First-principles data

Q: What does PET-MAD-S 1.6 (machine-learned potential) give for the (001) surface of galena (PbS) (space group Fm-3m, No. 225) (11.8-Å-thick slab)?
A: The surface energy is 0.16 J/m2.

Q: What does SevenNet-l3i5 (machine-learned potential) give for the (11-20) surface of rhombohedral LaAgO2 (space group R-3m, No. 166) (5.7-Å-thick slab)?
A: The surface energy is 0.68 J/m2.

Q: What does rSCAN give for the (111) surface of face-centered cubic Rh (10.9-Å-thick slab) (remark: doubtful: it includes the strain energy of another functional's geometry)?
A: The surface energy is 2.21 J/m2.

Q: What does r2SCAN meta-GGA give for the (110) surface of L10 AuCu (space group P4/mmm, No. 123) (16.0-Å-thick slab) (remark: doubtful: it includes the strain energy of another functional's geometry)?
A: The surface energy is 1.27 J/m2.

Q: What does DFT (PBEsol) give for the (100) surface of tetragonal SrHBr (space group P4/nmm, No. 129) (12.5-Å-thick slab)?
A: The surface energy is 0.50 J/m2.

As measured, Au (Fm-3m) has a mean surface energy of 1.39 J/m² (at melting point).
Task: estimate the DFT-LDA result for the (0001) surface of hcp Au (21.9-Å-thick slab) (remark: doubtful: it includes the strain energy of another functional's geometry).
Answer: surface energy 1.13 J/m2

Task: estimate the DFT-LDA result for the (001) surface of rutile SnO2 (6.4-Å-thick slab).
Answer: surface energy 2.05 J/m2

Task: estimate the DFT (PBE) result for the (11-20) surface of hexagonal ScNb (space group P-6m2, No. 187) (7.7-Å-thick slab).
Answer: surface energy 1.40 J/m2

Q: What does DFT (PBE) give for the (100) surface of monoclinic NbW2Si6 (space group C2/m, No. 12) (11.9-Å-thick slab)?
A: The surface energy is 2.40 J/m2.

Task: estimate the DFT-LDA result for the (001) surface of rock-salt CsCl (space group Fm-3m) (6.9 Å film) (remark: doubtful: it includes the strain energy of another functional's geometry).
Answer: surface energy 0.18 J/m2

Task: estimate the MACE-MPA-0 (machine-learned potential) result for the (11-20) surface of trigonal MgZn2O3 (space group P3m1, No. 156) (6.5-Å-thick slab).
Answer: surface energy 1.07 J/m2

Task: estimate the PBE+D3(BJ) result for the (100) surface of Ca2Au2Pb (space group P4/mbm) (11.7 Å film) (remark: doubtful: it includes the strain energy of another functional's geometry).
Answer: surface energy 1.12 J/m2

Task: estimate the DFT (PBE) result for the (010) surface of monoclinic SnSi2CGe2 (space group Cm, No. 8) (7.4-Å-thick slab).
Answer: surface energy 0.66 J/m2

Task: estimate the DFT (PBEsol) result for the (001) surface of B20 RuGe (space group P2_13, No. 198) (4.8-Å-thick slab).
Answer: surface energy 1.54 J/m2

Task: estimate the PET-OMat-S+D3(BJ) (machine-learned potential) result for the (100) surface of orthorhombic ordered Hf0.5Ti0.5O2 (space group Pmma, No. 51) (5.8-Å-thick slab).
Answer: surface energy 1.11 J/m2

Q: What does PET-OMAD-S (machine-learned potential) give for the (0001) surface of alpha-quartz GeO2 (space group P3_121, No. 152) (5.8-Å-thick slab)?
A: The surface energy is 1.71 J/m2.

Task: estimate the RPBE result for the (010) surface of orthorhombic TaW (space group Cmmm, No. 65) (13.9-Å-thick slab) (remark: doubtful: it includes the strain energy of another functional's geometry).
Answer: surface energy 2.56 J/m2

Task: estimate the PET-OMat-S (machine-learned potential) result for the (11-20) surface of layered α-LiAlO2 (5.6-Å-thick slab).
Answer: surface energy 1.86 J/m2

Q: What does DFT-LDA give for the (11-20) surface of rhombohedral InAlO3 (space group R3m, No. 160) (6.5-Å-thick slab) (remark: doubtful: it includes the strain energy of another functional's geometry)?
A: The surface energy is 1.59 J/m2.

Q: What does PET-OMAD-S+D3(BJ) (machine-learned potential) give for the (100) surface of orthorhombic ordered In0.4Al0.6As (space group Imm2, No. 44) (6.2-Å-thick slab)?
A: The surface energy is 0.95 J/m2.

Q: What does DFT (PBEsol) give for the (11-20) surface of rhombohedral MgSnN2 (space group R3m, No. 160) (3.4-Å-thick slab)?
A: The surface energy is 1.25 J/m2.

Q: What does DFT (PBE) give for the (100) surface of orthorhombic MgSiO3 perovskite (4.9-Å-thick slab) (remark: doubtful: it includes the strain energy of another functional's geometry)?
A: The surface energy is 1.12 J/m2.

Q: What does DFT (PBE) give for the (11-20) surface of trigonal InGaNAs (space group P3m1, No. 156) (7.4-Å-thick slab)?
A: The surface energy is -0.19 J/m2.

Q: What does PET-OMat-S (machine-learned potential) give for the (010) surface of monoclinic ordered Ga0.75Al0.25P0.25As0.75 (space group Cm, No. 8) (7.9-Å-thick slab)?
A: The surface energy is 0.62 J/m2.

Task: estimate the DFT (PBE) result for the (11-20) surface of rhombohedral InGaMgO4 (space group R3m, No. 160) (8.5-Å-thick slab).
Answer: surface energy 1.09 J/m2

Task: estimate the DFT (PBEsol) result for the (110) surface of orthorhombic ordered W0.5Mo0.5Si2 (space group Cmme, No. 67) (7.8-Å-thick slab).
Answer: surface energy 2.78 J/m2

Task: estimate the DFT (PBE) result for the (100) surface of tetragonal SnCd2F6 (space group I4/mmm, No. 139) (7.9-Å-thick slab).
Answer: surface energy 0.30 J/m2

Experiment gives ZrO2 (monoclinic, P21/c) a mean surface energy of 3.4 J/m² (surface enthalpy, anhydrous surface, averaged over facets, calorimetry on nanoparticles).
Task: estimate the MACE-MPA-0 (machine-learned potential) result for the (010) surface of monoclinic ZrO2 (space group P2_1/c, No. 14) (7.8-Å-thick slab).
Answer: surface energy 2.15 J/m2

Task: estimate the DFT (PBE) result for the (110) surface of tetragonal TaWMo (space group I4mm, No. 107) (6.7-Å-thick slab) (remark: doubtful: it includes the strain energy of another functional's geometry).
Answer: surface energy 3.21 J/m2

Task: estimate the WC result for the (001) surface of tetragonal W2Mo (space group I4/mmm, No. 139) (14.2-Å-thick slab) (remark: doubtful: it includes the strain energy of another functional's geometry).
Answer: surface energy 4.42 J/m2

Q: What does r2SCAN meta-GGA give for the (110) surface of chalcopyrite CuInTe2 (8.9-Å-thick slab) (remark: doubtful: it includes the strain energy of another functional's geometry)?
A: The surface energy is 0.35 J/m2.

When In (I4/mmm) is measured, the mean surface energy is 0.674 J/m² (high temperature, near melting point).
Q: What does PET-OMat-S (machine-learned potential) give for the (001) surface of In (space group Im-3m) (9.5 Å film)?
A: The surface energy is 0.37 J/m2.